r2SCAN+rVV10 predicts that a (100) slab of orthorhombic HInO2 (space group Pmn21, #31) (d_slab = 13.3 Å) has a CBM depth below vacuum of 4.4 eV.